r²SCAN predicts that β-AgO3V (Cm) has a D_calc of 5.51 g/cm^3, an energy above the lowest-energy combination of other phases of -11 meV atom⁻¹ and a cohesion energy of 5.07 eV/atom. In the lab, AgO3V (orthorhombic) shows a density of 5200 kg/m³.
r²SCAN gives the (3 1 -2) face of ordered Cu2Cd0.6Zn0.4SnS4 (C2) (remark: may be polar) an E_surf of 0.51 J/m².
DD-r2SCANH with spin-orbit coupling gives LiPZn (F-43m) a theoretical band gap of 2.08 eV. As measured, it has a band gap of 2.04 eV (direct).
r2SCANh predicts that AgCu15N32P16 (I-4) has a ΔEf of -0.30 eV/atom.
r2SCAN+rVV10 gives a neutral Ga monovacancy (VGa) in As3Ga5Te3 (Cm) a total magnetic moment difference (cell with one vacancy minus perfect cell) of 0.00 μ_B.
r²SCAN gives a neutral Cu monovacancy (VCu) in AlCuSeTe (Cc) (Cu-rich) an E_f of 0.21 eV.
a search for surface states (r2SCAN) gives Mg2GaPN4 (I-4) a theoretical surface Eg with a semi-local functional of 1.79 eV.
r2SCAN+rVV10 gives GaIY (P-3m1) a magnetic moment per atom of 0.00 μB/atom.